First-principles data

When tetragonal Mg<sub>4</sub>MnSe<sub>5</sub> (I-4, no. 82) is calculated with r2SCAN+rVV10, the density-of-states mass of conduction electrons is 0.25 m₀, the conduction band effective density of states N<sub>c</sub> at 300 K is 3.1e+18 cm^-3, the energy separation to the next conduction band of the same spin is 0.42 eV, the hole effective mass is 2.4 m₀, the hole DOS effective mass is 3.9 m₀ and the effective density of states for holes at T = 300 K is 1.9e+20 cm^-3.

We ran r2SCAN+rVV10 on triclinic C<sub>15</sub>H<sub>18</sub>N<sub>2</sub>O<sub>5</sub> (P-1, no. 2) and found that its density-of-states mass of conduction electrons is 9.1 m₀, its conduction band effective density of states N<sub>c</sub> at 300 K is 6.9e+20 cm^-3, its spacing of the two lowest CBs is 0.00 eV, its hole effective mass is 24 m₀, its hole DOS effective mass is 14 m₀ and its effective density of states for holes at T = 300 K is 1.3e+21 cm^-3.

We ran r2SCAN+rVV10 on monoclinic C<sub>4</sub>H<sub>14</sub>CdCl<sub>2</sub>N<sub>2</sub>O<sub>5</sub>S (P2<sub>1</sub>, no. 4) and found that its B/G ratio is 2.40, its longitudinal sound velocity is 4.33 km s⁻¹, its transverse sound velocity is 2.24 km s⁻¹, its v<sub>m</sub> is 2.51 km s⁻¹, its Debye temperature T<sub>D</sub> is 349 K and its minimum lattice thermal conductivity is 1.1 W m⁻¹ K⁻¹.

We ran r2SCAN+rVV10 on monoclinic Hf<sub>2</sub>Na<sub>2</sub>Se<sub>6</sub>Zn (C2/m, no. 12) and found that its density-of-states mass of conduction electrons is 1.5 m₀, its conduction band effective density of states N<sub>c</sub> at 300 K is 4.8e+19 cm^-3, its spacing of the two lowest CBs is 0.41 eV, its hole effective mass is 0.73 m₀, its hole DOS effective mass is 1.8 m₀ and its effective density of states for holes at T = 300 K is 6.1e+19 cm^-3.

When rhombohedral BaCl<sub>6</sub>Na<sub>2</sub>Pb (R3, no. 146) is calculated with HSE06, the calculated min. direct gap is 5.22 eV, the calculated E<sub>g</sub> (with SOC) is 4.59 eV and the calculated direct band gap with SOC is 4.61 eV.

We ran r²SCAN on tetragonal AuCr<sub>2</sub>V<sub>3</sub> (P4/mmm, no. 123) and found that its N(E<sub>F</sub>) with SOC is 0.78 per eV per atom.

We ran r2SCAN+rVV10 on triclinic C<sub>6</sub>H<sub>6</sub>I<sub>2</sub>N<sub>2</sub>O (P-1, no. 2) and found that its shear modulus μ is 7.6 GPa, its E is 19.6 GPa, its transverse contraction ratio is 0.29, its volumetric mass density is 2.83 g/cm3, its modulus of hydrostatic compression is 12.4 GPa and its universal anisotropy factor A<sub>U</sub> is 7.5.

When orthorhombic AgO<sub>6</sub>PdPt<sub>2</sub> (Cmmm, no. 65) is calculated with r²SCAN, the λ<sub>dip</sub> (reflectance) is 420 nm and the R at the reflectance dip is 32 %.

We ran r2SCAN+rVV10 on tetragonal ordered Ga<sub>0.5</sub>Al<sub>0.5</sub>Sb (P-4m2, no. 115) and found that its B/G ratio is 1.70, its longitudinal sound velocity is 4.54 km s⁻¹, its transverse sound velocity is 2.61 km s⁻¹, its v<sub>m</sub> is 2.90 km s⁻¹, its Debye temperature T<sub>D</sub> is 281 K and its minimum lattice thermal conductivity is 0.58 W m⁻¹ K⁻¹.

When cubic Fe<sub>7</sub>N<sub>2</sub>Pt (Fm-3m, no. 225) is calculated with r²SCAN, the optical dielectric constant (real part, 633 nm) is 4.9 and the absorptive part ε<sub>2</sub> of the complex permittivity for 633 nm light is 20.

When tetragonal Br<sub>2</sub>ErGdO<sub>2</sub> (P4mm, no. 99) is calculated with r2SCAN+rVV10 (remark: 4f levels left out), the ΔE<sub>hull</sub> is 5 meV per atom, the volumetric mass density is 7.14 g/cm3 and the total magnetic moment without the Er 4f contribution is 0.00 μB per formula unit.

We ran r²SCAN on monoclinic Ag<sub>4</sub>La<sub>3</sub>Sn<sub>2</sub> (C2/m, no. 12) and found that its imaginary part of the interband dielectric function at 0.5 eV is 34, its imaginary part of the interband dielectric function at 0.75 eV is 29, its imaginary part of the interband dielectric function at 1 eV is 33, its imaginary part of the interband dielectric function at 1.25 eV is 28, its imaginary part of the interband dielectric function at 1.5 eV is 25 and its imaginary part of the interband dielectric function at 2 eV is 17.

When monoclinic CaO<sub>6</sub>Si<sub>2</sub>V (C2/c, no. 15) is calculated with r2SCAN+U, the density-of-states mass of conduction electrons is 0.46 m₀, the conduction band effective density of states N<sub>c</sub> at 300 K is 7.9e+18 cm^-3, the energy separation to the next conduction band of the same spin is 1.27 eV, the hole effective mass is 44 m₀, the hole DOS effective mass is 20 m₀ and the effective density of states for holes at T = 300 K is 2.3e+21 cm^-3.

When the 193Ir Mössbauer resonance in tetragonal Co<sub>2</sub>IrPtTi<sub>2</sub>Zn<sub>2</sub> (P-4m2, no. 115) is calculated with r²SCAN, the Ir isomer shift relative to Ir metal is 1.06 mm/s.

We ran r²SCAN on PtZnGe (P4/nmm) and found that its imaginary part of the interband dielectric function at 3 eV is 11 and its imaginary part of the interband dielectric function at 5 eV is 10.

When CsTaS3 (Pnma) is calculated with r2SCAN+rVV10, the conduction-band effective mass is 1.30 m₀.

We ran r2SCAN+U on monoclinic Ac<sub>3</sub>Ga<sub>2</sub>MnO<sub>9</sub> (C2/m, no. 12) and found that its distance between the nearest gallium and oxygen atoms is 1.92 Å, its distance between the nearest manganese and oxygen atoms is 1.93 Å and its distance between the nearest actinium and oxygen atoms is 2.64 Å.

When WMo2Se2S4 (P3m1) is calculated with r2SCAN+rVV10, the Bader partial charge averaged over W sites is 1.14 e, the Bader partial charge averaged over Mo sites is 1.33 e, the Bader partial charge averaged over Se sites is -0.56 e and the Bader partial charge averaged over S sites is -0.67 e.

When trigonal Cl<sub>6</sub>MnPa (P-31m, no. 162) is calculated with r2SCAN+U+rVV10, the average QTAIM atomic volume of Mn is 11.4 Å3, the average QTAIM atomic volume of Pa is 19.7 Å3 and the average QTAIM atomic volume of Cl is 32.3 Å3.

We ran r2SCAN with spin–orbit coupling on trigonal AsGaSiTe (P3m1, no. 156) and found that its spin-orbit-induced spin splitting in the valence band is 0.00 meV, its valence-band spin-splitting constant is 0.13 eV Å, its conduction-band spin splitting is 0.00 meV and its conduction-band spin-splitting constant α is 0.26 eV Å.

When hexagonal ordered LaNiSb<sub>0.5</sub>As<sub>0.5</sub> (P-6m2, no. 187) is calculated with r²SCAN, the zz component of the La electric-field-gradient tensor in its principal axis system is -2.90 ×10²¹ V/m², the asymmetry parameter of the electric field gradient at La is 0.00, the magnitude of e²qQ/h at the La site is 14.4 MHz, the highest pure quadrupole resonance frequency of lanthanum is 3.09 MHz, the zz component of the Sb electric-field-gradient tensor in its principal axis system is -0.81 ×10²¹ V/m² and the asymmetry parameter of the electric field gradient at Sb is 0.00.

When rhombohedral F<sub>6</sub>NiPt (R-3, no. 148) is calculated with r2SCAN+U, the Ni 3d PDOS per atom integrated over occupied states is 8.1, the centre of gravity of the occupied Ni 3d states with respect to the top of the valence band is -2.28 eV, the Pt 5d PDOS per atom integrated over occupied states is 7.4, the centre of gravity of the occupied Pt 5d states with respect to the top of the valence band is -3.20 eV, the F 2p PDOS per atom integrated over occupied states is 5.6 and the centre of gravity of the occupied F 2p states with respect to the top of the valence band is -3.73 eV.

We ran r2SCAN+rVV10 on K2PdVS4 (Fddd) and found that its density of states at the Fermi level is 0.54 per eV per atom.

When orthorhombic AlLa<sub>3</sub>Ni<sub>3</sub> (Cmcm, no. 63) is calculated with r²SCAN, the optical dielectric constant (real part, 633 nm) is -5.0 and the absorptive part ε<sub>2</sub> of the complex permittivity for 633 nm light is 22.